SnF$_4$(001) slab, reaction SnBr* + F* + HBr(g) → SnBr2* + HF(g) at a top Sn atom (originally bonded to 6 F), 1.65 nm² slab cell / HSE06-D3(BJ)//r²SCAN+rVV10 (remark: not checked against measurements; a state may be metastable) / ΔE of ligand uptake: 0.42 eV
a-In-Ga-O (cation ratio In:Ga = 3:1), In atom (with a share of the trapped electrons; neighbours O at 2.10, 2.13, 2.17 and 2.20 Å; nearest metal Ga at 3.12 Å; 1.85 Å from the defect) at an O vacancy (charge 0; the missing O was bonded to 4 In; nearest metals In at 1.8 Å, In at 2.0 Å, In at 2.4 Å, In at 2.6 Å and In at 3.3 Å) / HSE06 on r²SCAN geometries (remark: such values missed their lab check, which had only other elements; a learned potential made the glass; it may ionize in a larger cell; the sign means little, as η is near 1) / ¹¹⁵In quadrupolar coupling constant C_Q: 258 MHz / asymmetry parameter of the nuclear quadrupole interaction: 0.87
ordered Hf$_{0.5}$Zr$_{0.5}$O$_2$ (space group P-1), point defect Ce$_{Zr}$, ordered alloy, chemical potentials referenced to the elemental phases / rev-vdW-DF2 with HSE06 band edges (remark: not checked against measurements) / formation energy (E$_F$ = E$_g$/2): 0.98 eV / preferred defect charge q with the electron chemical potential at mid-gap: 0.00 e
bixbyite In2O3 (space group Ia-3), Se on O's site, net spin 1 μB at charge +3 and 0 μB at charge +2, in a metastable form at charge +2 / HSE (remark: it has rearranged away from the named sites; one charge is never the lowest (negative U); such barriers missed their lab check, and real ones can be far lower) / nonradiative electron capture barrier in the Marcus approximation, charge state +3 before capture: 0.02 eV
Pt(001)/P4mm-PbZr$_{0.5}$Ti$_{0.5}$O$_3$(001)/Pt(001) junction in short circuit, 16 cation planes thick, ending in (Zr,Ti)O2 below and PbO above, ordered alloy, fcc Pt strained to fit the film, abrupt single-domain model, polarized away from the top interface / LDA on r²SCAN+rVV10 geometries (remark: not checked against measurements) / out-of-plane internal field E$_{int}$ in the film (positive if parallel to the polarization): -3.3 MV/cm
aqueous conversion of [Ti(C2H3O2)2(OH)3]⁻ (octahedral, singlet, ligand bound by 3 carboxyl O) to [TiO(C2H3O2)2(OH)]⁻ (octahedral, singlet, ligand bound by 4 carboxyl O), balanced by liquid water; ligand, in any protonation state: acetate / ωB97M-V/SMD//B3LYP-D4 with 12 explicit outer waters and a learned potential's vibrations (remark: not checked against measurements; unsure by about 10 kJ/mol) / ΔG° at 25 °C: 6.0 kJ mol⁻¹
wurtzite GaN, (Mn$_{Ga}$ + Va$_{Ga}$) complex, charge -3, spin 2, about Cs symmetry, nucleus: Ga with 4 N at 1.87 to 1.97 Å, 3.14 Å from the atom with the most spin, mean of 2 alike / HSE (remark: may be spin-contaminated) / nuclear quadrupole coupling constant (NQCC) of gallium-69: -22.1 MHz / nuclear quadrupole coupling asymmetry η: 0.34 / spin density integrated over the atom's Voronoi cell: 0.016 electrons / s-orbital spin population in the atom's PAW sphere: 0.008 electrons / l = 1 component of the spin population in the atom's PAW sphere: 0.013 electrons / d-orbital spin population in the atom's PAW sphere: -0.002 electrons
Co (space group Fm-3m), C adatom on the (111) surface, (332) vicinal, no reconstruction, B step close-packed with triangular microfacet, terrace 11.3 Å, θ = 1 C per 7.3 Å of step, step-bound C, Co coordination 1 (step foot), 2 (terrace), 2 (step edge) / r²SCAN+rVV10 on rescaled PBEsol geometries / local magnetic moment on C: 0.1 μB
Si(100)-(2×1):H with one H on each dimer atom, etch step (*Si)2SiI2 + I(g) → (*Si)SiI3 + *Si• (I• breaking the Si-Si back bond; once the site has reacted with 1 HI), 1.18 nm² slab cell / HSE06-D3(BJ)//r²SCAN+rVV10 (remark: not checked against measurements; without the halogen atom's spin-orbit coupling) / initial-state adsorption energy E$_{ads}$ (negative values indicate binding): -0.64 eV
reaction MoO$_2$(acac)2* → MoO(acac)2* + O* on Mo(110) precovered with 11.4 Si per nm², 1.75 nm² cell, acac: acetylacetonate / optB88-vdW//rev-vdW-DF2 (remark: the same calculation in rev-vdW-DF2 missed its lab check on clean surfaces' barriers; the surface itself rearranges; only an estimate, as no saddle converged) / activation energy from the adsorbed reactant: 1.28 eV / E$_a$,app (from the gas-phase reactant): -2.06 eV
Cu (space group Fm-3m), cobalt impurity atom on the (111) facet, non-reconstructed (557) vicinal, terraces 12.4 Å across bounded by close-packed type-A steps (square-faceted risers), Co line density 1 per 7.6 Å of step / LDA on rescaled PBEsol geometries (remark: the same calculation in r2SCAN+rVV10 missed its lab check) / energetic preference for the best step site over the best terrace site (positive for accumulation at steps): 0.07 eV / change in step energy per unit length on moving Co from the terrace to the step: -10 meV/Å / log₁₀ of the step/terrace Boltzmann population ratio per site at 25 °C (lowest-energy site of each, dilute limit): 1.2 / log₁₀ of the step/terrace Boltzmann population ratio per site at 200 °C (lowest-energy site of each, dilute limit): 0.8 / log₁₀ of the step/terrace Boltzmann population ratio per site at 400 °C (lowest-energy site of each, dilute limit): 0.5
MgCl$_2$(10-14) slab, reaction Mg* + 2 Cl* + 2 H2O(g) → Mg vacancy + Mg(OH)2(g) + 2 HCl(g) at a top Mg atom (originally bonded to 5 Cl), 1.56 nm² slab cell / RPBE//r²SCAN+rVV10 (remark: r2SCAN+rVV10 missed its lab check on which materials etch) / energy of the overall reaction per atom removed: 3.74 eV
0.8 HCl/nm² adsorbed on hydroxylated monoclinic ZrO$_2$(-111) with an initial bridging-OH coverage of 4.5 nm⁻², removal of one surface atom as H2O(g), 1.33 nm² slab cell / RPBE//r²SCAN+rVV10 (remark: not checked against measurements; a rebuilt layer, which a real surface needn't reach; an upper bound) / removal energy of the most easily removed site found, with surface species providing any ligands: 0.70 eV
a-In-Zn-O (cation ratio In:Zn = 2:1), O atom (bonded to 1 In and 3 Zn; 2.74 Å from the defect) at interstitial H (charge -1; as a hydroxyl; nearest metals Zn at 2.4 Å, In at 2.5 Å, Zn at 2.8 Å, Zn at 2.8 Å and Zn at 2.9 Å) / HSE06 on r²SCAN geometries (remark: such values missed their lab check; a learned potential made the glass; it may ionize in a larger cell; metals trap two of the electrons, and in HSE06 such forms are almost never as stable as charge +1; includes a lasting rearrangement of the glass) / ¹⁷O quadrupole coupling C_Q (eQV_zz/h): 2.73 MHz
gaseous GaOI, name: iodooxogallium / binary-encounter-Bethe (BEB) theory on G0W0 levels//ωB97X-D3(BJ) (remark: not checked against measurements) / electron-impact ionization rate constant (Maxwellian EEDF, T$_e$ = 2 eV): 3.1e-16 m³/s / electron-impact ionization rate constant (Maxwellian EEDF, T$_e$ = 3 eV): 2.5e-15 m³/s / electron-impact ionization rate constant (Maxwellian EEDF, T$_e$ = 5 eV): 1.6e-14 m³/s / electron-impact ionization rate constant (Maxwellian EEDF, T$_e$ = 10 eV): 7.4e-14 m³/s
(001) silicon with a nitrided SiO$_2$ dielectric, Si atom (bonded to 1 H at 1.52 Å, 1 O at 1.65 Å and 2 Si at 2.33 to 2.34 Å; bonded to the added H; 1.3 Å into the Si from the interface) at a regular Si-Si bond with added H and OH (charge 0; 1.0 Å into the Si from the interface) in a stack / HSE06 ΔSCF (remark: atoms' shifts narrowly missed their lab check; one small model of the interface; the frozen core made Si's shifts 12% too large in test molecules) / Si 2p core-level binding-energy shift ΔE$_B$ from the average peak position inside the pristine silicon: 1.21 eV